Crystal	Case	Functional	Lowest zone-center optical phonon frequency (negative if imaginary) [cm^-1]	Mean high-frequency relative permittivity	Zero-frequency electronic refractive index (directional average)	Extraordinary minus ordinary refractive index	expt.
cubic AlP	+3.6% axial strain along [111] at fixed cross-section	PBEsol	407.1	8.420	2.902	0.047	unstrained AlP (cubic, F-43m): electronic permittivity 7.4; unstrained AlP (zincblende, F-43m): refractive index 3 (298 K)